formula	space group	case	method	remark	γ_surf [J/m2]
(0001) Li2Na2PbSb2 surface	R-3m	film thickness 8.4 Å	DFT-PBEsol	-	0.22
Mg2Ga	P-62m	(10-10) surface, 9.4 Å film	DFT (r2SCAN)	-	0.66
(11-20) InScSe2 surface	R-3m	film thickness 5.8 Å	DFT (r2SCAN)	-	0.67
(1 1 0) PtTe4Y5 surface	I4/mmm	film thickness 11.9 Å	DFT (r2SCAN)	-	0.49
(1 1 0) AuTa3 surface	P4/mmm	film thickness 7.1 Å	EAM (force field)	-	1.62
(1 0 0) CrV5W2 surface	I4/mmm	film thickness 10.6 Å	hybrid DFT (HSE06)	doubtful: it includes the strain energy of another functional's geometry	3.05
(10-10) AlPd2Sr surface	P63/mmc	film thickness 7.5 Å	DFT (r2SCAN)	-	1.25
(0 1 0) N2Ti3Zr surface	Amm2	film thickness 6.9 Å	r2SCAN+SOC	-	2.25
molybdenum dinitride (MoN2)	P-6m2	(11-20) surface, film thickness 11.5 Å	PET-OMat-S (machine-learned potential)	-	2.50
SrPb2Te3	P-3m1	(11-20) surface, 9.2 Å film	DFT (r2SCAN)	-	0.37
scandium monosulfide (ScS)	P63/mmc	(10-10) surface, film thickness 9.2 Å	HISS	doubtful: it includes the strain energy of another functional's geometry	0.94
(1 0 1) Ag5MgSc4 surface	P4/mmm	film thickness 9.8 Å	DFT-PBEsol	-	1.48
yttrium niobate (YNbO4)	P2/c	(0 1 0) surface, film thickness 5.4 Å	BEEF-vdW	doubtful: it includes the strain energy of another functional's geometry	1.18
(1 0 1) MgSc5Zn4 surface	P4/mmm	film thickness 9.7 Å	hybrid DFT (HSE06)	doubtful: it includes the strain energy of another functional's geometry	1.45
YRh2Zn2	P4/mbm	(100) surface, 14.4 Å film	r2SCAN-L	doubtful: it includes the strain energy of another functional's geometry	1.71
(0 1 0) Ga2SeTe2 surface	Cc	film thickness 10.5 Å	DFT (LDA)	doubtful: it includes the strain energy of another functional's geometry	0.48
(1 0 1) BaCo2N2 surface	I4/mcm	film thickness 5.0 Å	hybrid DFT (HSE06)	doubtful: it includes the strain energy of another functional's geometry	0.86
(1 1 0) zinc-blende aluminum arsenide surface	-	film thickness 16.1 Å	PET-OMAD-S (machine-learned potential)	-	0.78
(0 0 1) HfNbSn surface	I4/mmm	film thickness 22.7 Å	BEEF-vdW	doubtful: it includes the strain energy of another functional's geometry	1.20
PdNiTe	Pnma	(010) surface, 9.4 Å film	DFT (r2SCAN)	-	0.84
(0 1 0) CdMgS2 surface	Pmmn	film thickness 10.6 Å	hybrid DFT (HSE06)	-	0.36
(1 0 0) Cd2HgSSe2 surface	I-4m2	film thickness 4.3 Å	DFT (LDA)	doubtful: it includes the strain energy of another functional's geometry	0.34
(1 0 0) AgAu6In2 surface	P42/mnm	film thickness 8.9 Å	hybrid DFT (HSE06)	doubtful: it includes the strain energy of another functional's geometry	0.93
BaMn2Ge2	I4/mmm	(100) surface, 8.1 Å film	SOGGA	doubtful: it includes the strain energy of another functional's geometry	1.02